Crystal  Symmetry  Case  Functional  Remark  Result
SnGe5 (tin germanide)  P2_1/m, No. 11  substitutional Ga impurity at the Sn site, 1-in-8 replacement  EV93  -  mean density of states in a window of roughly ±0.4 eV centred on E_F 0.110 states/eV per atom
LiScTiRuO6  P2_1, No. 4  -  HSE06  -  theoretical energy band gap 1.5 eV
Lu3ScHfN4 (lutetium scandium hafnium nitride)  Cm, No. 8  -  PET-OMat-S (machine-learned potential)  -  formation energy from the elements -1.7 eV/atom
intermetallic LaScAu4In2  R-3m, No. 166  substitutional Cd impurity at the Au site (14-fold site), 1-in-16 replacement  HSE06  -  substitution energy 0.6 eV
intermetallic Rh4InSn6(100) surface  I-42m, No. 121  10.3-Å-thick slab  PBEsol  -  workfunction 4.5 eV
In5N2PAs2  Imm2, No. 44  -  PBEsol  -  lowest zone-center optical phonon frequency (negative if imaginary) 45.35 cm-1
intermetallic Ca3Ir4Sn4(100) surface  I-43m, No. 217  8.0-Å-thick slab  PBEsol  -  theoretical energy band gap 0.0 eV
Zn2Al7  P-31m  (10-10) surface, 4.2 Å film  HSE06  doubtful: it includes the strain energy of another functional's geometry  E_surf 1.0 J m-2
Hf2TiPd4As4 (hafnium titanium palladium arsenide)  P1, No. 1  substitutional Sc impurity at the Hf site (15-fold site), 1-in-6 replacement  optB86b-vdW  doubtful: it includes the strain energy of another functional's geometry  substitution energy -0.6 eV
intermetallic NbNi2(110) surface  Cmcm, No. 63  7.7-Å-thick slab  optB86b-vdW  doubtful: it includes the strain energy of another functional's geometry  E_surf 2.5 J m-2
V8Se3S  I4mm, No. 107  -  rev-vdW-DF2  -  mean density of states in a window of roughly ±0.4 eV centred on E_F 0.792 states/eV per atom; E_mix (ref. V2Se and V2S, both P4/nmm) 0.098 meV atom⁻¹
Ti4NiPt3Ge4 (titanium nickel platinum germanide)  P-43m, No. 215  -  HSE06  -  bulk modulus B_0 171 GPa
intermetallic TiRuRhAl(110) surface  F-43m, No. 216  6.4-Å-thick slab  PBEsol  -  mean density of states in a window of roughly ±0.2 eV centred on E_F 0.660 states/eV per atom
WB (tungsten boride)  C2/c, No. 15  substitutional F impurity at the B site, 1-in-14 replacement  HSE06  -  mean density of states in a window of roughly ±0.4 eV centred on E_F 0.307 states/eV per atom
Ga2AlN2As  Imm2, No. 44  -  r2SCAN  -  volume 14 Å³ per atom
intermetallic Y2RhSn(100) surface  P2_1/m, No. 11  11.6-Å-thick slab  r2SCAN  -  theoretical energy band gap 0.0 eV
Ba3MgY3Se8  R-3m  Te substituting for Se (6-fold site), 1 in 16  PET-MAD-S 1.6 (machine-learned potential)  -  substitution energy 1.1 eV
YNi4Sb2 (yttrium nickel antimonide)  P4_2/mnm, No. 136  (100) slab, 11.1-Å-thick slab  HISS+SOC  doubtful: the cells may differ in a second way, such as a distortion that only some of them made, so their differences needn't come from the stated change  workfunction 4.3 eV
CsTlO2 (cesium thallium oxide)  R-3m, No. 166  neutral vacant Cs site, 28-atom supercell, referenced to the pure elements  HSE06  doubtful: it includes the strain energy of another functional's geometry  E_f 2.8 eV
HfSn4S9Se  Cm, No. 8  -  LDA  doubtful: it includes the strain energy of another functional's geometry  formation energy from the elements -0.7 eV/atom
intermetallic Pd4Ag3  -  thin film exposing the (101) face, film thickness ~8 Å, {771}-oriented with respect to the parent cubic axes  PBEsol  -  workfunction 4.7 eV
Mg2Au3Bi  P4/mmm  (101) surface, 15.8 Å film  OFR2  doubtful: it includes the strain energy of another functional's geometry  E_surf 0.9 J m-2
V2W5C2N5  P3m1, No. 156  substitutional Mo impurity at the W site (site 4 of 5), with 20% molybdenum  HSE12s  -  mean density of states in a window of roughly ±0.4 eV centred on E_F 0.262 states/eV per atom
intermetallic LaYAgZn  P4mm, No. 99  substitutional Zr impurity at the Y site, 1-in-8 replacement  HSE06  -  mean density of states in a window of roughly ±0.4 eV centred on E_F 0.729 states/eV per atom